DFT results

With rev-vdW-DF2, we obtain for the reaction Ru(C2H5)Cp(CO)2* → RuCp(CO)2* + C2H5* on Ru(0001) precovered with 10.1 O per nm² (surface cell area 1.59 nm²) (remark: this method missed its lab check on clean surfaces' barriers) an energy barrier for the surface reaction from the adsorbed initial state of 0.80 eV.
Calculations on the step edge parallel to [010] between (100) terraces of Ir in Fm-3m, no. 225 (vicinal model: unreconstructed (401), single-height steps, terrace width = 7.7 Å) with DFT (PBEsol) yield a step relaxation energy per period (unrelaxed minus relaxed) of 157 meV, an excess broken bonds over the flat terrace per repeat unit of the step edge (bond length ≤ 3.25 Å) of 2, a periodicity L along the step direction of 3.84 angstrom and a step height of 1.92 angstrom.
Calculations on a Ga atom (bonded to 4 O; 3.85 Å from the defect) at an O vacancy (charge +2; the missing O was bonded to 1 In, 1 Ga and 1 Zn; nearest metals Zn at 2.0 Å, In at 2.3 Å, Ga at 2.5 Å, Zn at 3.1 Å and In at 3.3 Å) in amorphous InGaZnO4 generated with a cooling rate of 270 K/ps with r2SCAN meta-GGA (remark: such values missed their lab check; a learned potential made the glass) yield a C_Q (e²qQ/h) of ⁷¹Ga of -14.0 MHz and an EFG asymmetry parameter η of 0.79.
With RPBE, we obtain for chlorine replacing sulfur adjacent to interstitial hydrogen in molybdenite (MoS2) in P63/mmc, no. 194 (2H, expt. lattice constants, q = 0, Cs defect symmetry) a H-Mo bond distance at the defect site of 1.630 angstrom.
With TASK on r2SCAN geometries, we obtain for Si3Ge:In (P-4m2, [In] = 3.8×10²⁰ cm⁻³, 1.04% of Si sites) (ordered alloy, periodic array of neutral dopants, site beside 2 Si and 2 Ge, at the undoped r2SCAN lattice, site symmetry mm2, no spin-orbit coupling) (remark: not checked against measurements; another form is close in energy, and other methods may prefer it) a free-hole-to-acceptor ratio p/NA of 1.
Calculations on randomly distributed Pd_Si substitutional defects in Pd2Si (palladium silicide) in P-62m, no. 189 (c = 12.2/100 per lattice site, or 37% relative to Si sites only, static ions, directional average) with r2SCAN + Kubo-Greenwood on PBEsol geometries (remark: not checked against measurements; part may come from the host's own distortion; the lattice partly rebuilt itself on relaxing; a cell changed shape, which a film might not allow) yield a ρ0 of 78.9 μΩ-cm and a concentration-normalised residual resistivity of the defects of 6.5 μΩ cm per % of sites.
Calculations on gaseous MoBr(CO)2 (name: bromodicarbonylmolybdenum) with CCSD(T)//ωB97X-D3(BJ) (remark: not checked against measurements; a ground state's spin is unsure) yield a vertical ionization potential of 8.39 eV, an adiabatic IE of 7.84 eV, a vertical electron affinity (VEA) of 2.21 eV and an EA_adiab of 2.62 eV.
With harmonic transition-state theory on rev-vdW-DF2, we obtain for the reaction MoO2Cl2* + Zn* → MoO2Cl* + ZnCl* on Mo(110) precovered with 14.3 Zn per nm² (1.12 nm² cell) (remark: this method missed its lab check on clean surfaces' barriers; the barrier may be too low, as DFT didn't follow the whole path; DFT didn't follow the whole path; may be too fast, as any rise to the separated fragments isn't counted) a 200 °C forward rate constant per site at unit coverages, log10(k/s⁻¹) of 11.3, a 300 °C forward rate constant per site at unit coverages, log10(k/s⁻¹) of 11.5 and a 400 °C forward rate constant per site at unit coverages, log10(k/s⁻¹) of 11.6.
With unimolecular rate theory on ωB97M-V//PBE0-D3(BJ), we obtain for gaseous IrH(CO)4 (10 Pa in N2 carrier gas at 100 Pa) (remark: this method missed its lab check on main-group rates) a log₁₀ k_uni,tot (s⁻¹), upper bound for one-step decomposition at T = 100 °C of 2.4, a log₁₀ k_uni,tot (s⁻¹), upper bound for one-step decomposition at T = 200 °C of 4.3, a log₁₀ k_uni,tot (s⁻¹), upper bound for one-step decomposition at T = 300 °C of 5.4 and a log₁₀ k_uni,tot (s⁻¹), upper bound for one-step decomposition at T = 400 °C of 6.0.
Calculations on one N2 molecule in Si22C22O33H66 supercell representing low-k OSG (SiCOH) with one terminal methyl per Si (min.-energy site, 1 cell, d(center–nearest atom) = 2.29 Å in pristine glass, min. contact d(N···H) = 2.69 Å) with r2SCAN on r2SCAN+rVV10 geometries (remark: not checked against measurements; the glass is a bond-switching model) yield an incorporation energy relative to the isolated gas species (negative if bound) of -0.01 eV.
With ωB97X-D3(BJ), we obtain for the transition state of the gas-phase reaction SiCl3(CH2CH2CH3) + Si(O)(OSiH3)3 → SiCl3(CHCH2CH3) + Si(OH)(OSiH3)3 (doublet path; second reactant: a molecular model of a non-bridging oxygen, which is an Si-O radical; surface modeled: silica) an abs(ν_imag) of 376 cm^-1, a Hirshfeld charge of the first reactant fragment of 0.17 e and a Nα − Nβ on the first reactant fragment of 0.29.
Calculations on a near-interfacial C DB (three back bonds to Si) with added F in a stack of SiO2 on {0001}-oriented 4H-SiC (interface 2 (SiO2 on the carbon face, (000-1), of 4H-SiC), 0.9 Å into the 4H-SiC) with HSE06 hybrid DFT (remark: one site in one model; the site was built around H, so may be tight; a lower structure may be missing; not checked against measurements) yield a binding energy with respect to atomic F (positive = exothermic binding), q = 0 → 0 of 3.81 eV, an energy gained on binding a free F atom with the Fermi level at the top of the 4H-SiC valence band of 3.81 eV, a fluorine binding energy referenced to the isolated atom (Fermi energy at the center of the 4H-SiC bandgap, positive if favorable) of 3.81 eV and a BE w.r.t. free F atom (positive = bound, EF at 4H-SiC CB edge) of 2.52 eV.